Computed values

removal of one chlorine atom from an isolated WCl5 molecule to leave WCl4 by CCSD(T)//ωB97X-D3(BJ) (remark: not checked against measurements) → dissociation energy at 0 K 2.73 eV
gas-phase dissociation ZrCl2(OEt) → ZrCl2 + OEt by PBE0-D3(BJ)//ωB97X-D3(BJ) (remark: not checked against measurements; a structure keeps a stray imaginary mode) → dissociation energy at 0 K 5.08 eV
gas-phase dissociation AlCl(NEtMe) → AlCl + NEtMe by CCSD(T)//ωB97X-D3(BJ) (remark: not checked against measurements) → dissociation energy at 0 K 1.89 eV
gas-phase dissociation ZrCp(NH2)3 → ZrCp(NH2)2 + NH2 by r2SCAN-D4//ωB97X-D3(BJ) (remark: not checked against measurements) → dissociation energy at 0 K 3.86 eV